Computed values

We ran PBEsol on rescaled r²SCAN geometries on a free-standing 2.93 nm thick (100) film of PtAl in P2₁3, #198 (24 atomic layers thick, both Al/Pt surface layers 0.92 Å above the subsurface Al/Pt layer as cut) (remark: this method missed its lab check on elements' work functions) and found that its work function is 4.57 eV.

We ran rev-vdW-DF2//r²SCAN+rVV10 on a neutral Ge atom on Si's site in clean Si(001)-2×1, strained by +3.0% in its plane (2.51 nm² cell) (remark: r2SCAN+rVV10 missed its lab check) and found that its layer-9-to-top-layer segregation energy, negative values favour segregation is -0.38 eV, its energy change on moving the atom from the ninth to the second layer is -0.05 eV, its segregation energy from the ninth to the third atomic layer (between the dimer rows), negative if favourable is -0.07 eV, its layer-9-to-layer-3 segregation energy, beneath-dimer-row position, negative values favour segregation is 0.03 eV, its segregation energy from the ninth to the fourth atomic layer (between the dimer rows), negative if favourable is -0.05 eV and its segregation energy to the 4th atomic layer from the 9th, under a dimer row (negative = energetically favored) is 0.02 eV.

When Irᵢ in α-Al₂O₃ in R3̄c, #167 (μ_tot(q = -1) = 0 μB, μ_tot(q = -2) = 1 μB) is calculated with HISS (remark: the same atoms are lower as another defect; one vibration describes it poorly; such values missed their lab check), the Huang–Rhys factor for lattice relaxation after the charge-state change -2 → -1, evaluated in charge state -1 is 92, the 1D effective phonon energy ħΩ, charge -1, -1/-2 CCD is 28 meV, the 1D effective phonon energy ħΩ, charge -2, -1/-2 CCD is 30 meV and the emission bandwidth at 0 K for hole capture by a center of charge -2 is 0.60 eV.

When the reaction Mo(PF3)6(g) + 6 N2O(g) → Mo(s) + 6 POF3(g) + 6 N2(g) is calculated with RPBE//rev-vdW-DF2 (remark: this method missed its lab check, putting depositions too far uphill), the electronic energy of reaction is -15.96 eV, the ΔG_rxn (200 °C, each gas at 1 bar) is -19.84 eV, the ΔG_rxn (300 °C, each gas at 1 bar) is -20.56 eV and the ΔG_rxn (400 °C, each gas at 1 bar) is -21.28 eV.

When an isolated pair of neutral Na and S atoms (lowest electronic state found, classical scattering by the repulsive part of the potential, by centre-of-mass energy) is calculated with scalar-relativistic Hartree-Fock (remark: not checked against measurements), the MTCS at 100 eV is 2.48 Å², the MTCS at 300 eV is 1.36 Å², the MTCS at 1000 eV is 0.624 Å² and the MTCS at 3000 eV is 0.246 Å².

When a free pair of neutral lithium and cesium atoms (lowest-energy electronic state found) is calculated with scalar-relativistic r²SCAN, the E(next) − E(lowest) for the electron configurations found at R = 0.1 Å is 0.07 eV, the E(next) − E(lowest) for the electron configurations found at R = 0.125 Å is 0.55 eV, the E(next) − E(lowest) for the electron configurations found at R = 0.2 Å is 0.73 eV, the E(next) − E(lowest) for the electron configurations found at R = 0.25 Å is 0.48 eV, the E(next) − E(lowest) for the electron configurations found at R = 0.3 Å is 0.75 eV and the E(next) − E(lowest) for the electron configurations found at R = 0.4 Å is 0.13 eV.

When Si on Zr's site next to a vacancy of O in monoclinic ZrO2 in P21/c (charge +2, on the O site with 4 Zr at 2.15 to 2.27 Å and the O site with 3 Zr at 2.05 to 2.16 Å, atom: Si with 4 O at 1.66 to 1.70 Å, part of the defect) is calculated with r²SCAN ΔSCF (remark: such values missed their lab check; the frozen core may make Si's shifts 10 to 20% too large), the Si 2p core-level shift with respect to Si_Zr in the 0 charge state is 0.20 eV, the initial-state component of the Si 2p XPS chemical shift, referenced to silicon substituting for zirconium in the 0 charge state is 0.16 eV and the core-hole screening contribution to the Si 2p binding-energy shift with respect to substitutional Si_Zr with charge 0 is 0.04 eV.

We ran PBEsol ΔSCF on r²SCAN+rVV10 geometries on an N atom (in C2H6N; bonded to 2 C, and to Ti of the surface) of the adsorbed product of the step Hf(NMe2)4 → Hf(NMe2)3* + NMe2* on pristine TiN(100) (adsorption density 0.86 nm⁻²) (remark: its lab check passed, but had no case like this; the program warned about the relaxation's electronic state; the product may have lower forms; the hole is probably overscreened in this small cell) and found that its nitrogen 1s electron binding energy below the Fermi level after calibration against a single experimental peak is 398.07 eV and its N 1s relative binding energy (substrate line set to zero) is 0.64 eV.

When Co_Si in 4H-SiC (at the h site of Si, total magnetic moment 0 μ_B for q = +1 and 1 μ_B for q = 0) is calculated with r²SCAN (remark: such values missed their lab check), the emission FWHM at 0 K for electron capture in charge state +1 is 0.37 eV and the emission bandwidth at 0 K for hole capture by a center of charge 0 is 0.35 eV.

When the reactant complex of the gas-phase reaction HfCpCl3 + Si(OCH3)(OSiH3)3 → Hf(OSi(OSiH3)3)Cl3 + cyclo[CH(CH3)CHCHCHCH] (singlet; second reactant: a molecular model of a methoxy group; surface modeled: silica) is calculated with ωB97X-D3(BJ), the entropy difference ΔS vs. free reactants (298 K, 1 bar) is -266.4 J/(mol K), the hafnium–oxygen interatomic distance for the additional bond joining the reactants is 2.36 Å, the Mayer bond order of the additional Hf–O bond between the two reactants is 0.24 and the q_Hirshfeld (first reactant fragment) is -0.15 e.

When Si-terminated ThSi2-type LaSi2(001) with a flat, clean surface (cut with its top layer 1.09 Å above the next (Si) layer, primitive surface cell) is calculated with LAK + Boltzmann transport (remark: the same calculation in r2SCAN missed its lab check on pure metals), the surface diffuseness 1 − p (0 = fully specular) is 0.223, the ⟨Δρ·d⟩ per surface, average over current directions, thick film is 5.59 μΩ cm nm, the thick-film resistivity increase times thickness per surface for current along the lower-resistivity of two perpendicular in-plane axes is 5.58 μΩ cm nm, the surface-scattering resistivity contribution times thickness, per surface of a thick film, with current along the more resistive of two perpendicular in-plane directions is 5.60 μΩ cm nm, the surface diffuseness 1 − p of the unrelaxed structure (0 = fully specular) is 0.233 and the Δρ·d per surface, thick-film limit, p = 0 is 25.06 μΩ cm nm.

When C_Si-Cᵢ in diamond cubic Si in Fd3̄m, #227 (charge 0, D2d symmetry, local vibrational mode: the 3rd highest of 3) is calculated with r²SCAN (remark: the ground state's spin is unsure), the Δω_harm (¹²C→¹³C at both defect C atoms) is -10.7 cm⁻¹.